First-principles data

1. (001) Cd4MgO5 surface (No. 139), 11.5 Å thick film: HSE06 ionisation energy 5.27 eV